First-principles data

compound & case & theory & remark & result \\
\hline
CH$_2$NH(a) → CH$_2$(a) + NH(a) at the Si-terminated CoSi$_2$(111) surface & - & rev-vdW-DF2 & this method missed its lab check; the barrier may be too low, as DFT didn't follow the whole path & activation energy (E$_a$) relative to the adsorbed reactant state 1.10 eV; TS energy vs. gas-phase reactant -0.52 eV \\
reaction GeH$_2$(GeH$_3$)(g) → GeH(GeH$_3$)(g) + H(g) & - & CCSD(T)//ωB97X-D3(BJ) & not checked against measurements & energy required to break the bond at T = 0 K 2.50 eV \\
gas-phase negative-ion formation process AuBr + e⁻ → Br + Au⁻ & - & r2SCAN-D4//ωB97X-D3(BJ) & not checked against measurements; includes a large, rough spin-orbit shift & thermodynamic energy threshold E$_{thr}$ at 0 K 0.48 eV \\
surface vacancy in fcc Cu(331) & without surface reconstruction & PBEsol + transition-state theory with r2SCAN vibrations & the same calculation in r2SCAN missed its lab check on pure metals' adatoms & log10[D$_d$ (cm²/s)] along [$\bar{1}$10] at T = 300 °C -8.0; log10(δD_s / cm³ s⁻¹) at 100 °C along [$\bar{1}$10] -23.1; log10(δD_s / cm³ s⁻¹) at 300 °C along [$\bar{1}$10] -18.7; log10(δD_s / cm³ s⁻¹) at 400 °C along [$\bar{1}$10] -17.4 \\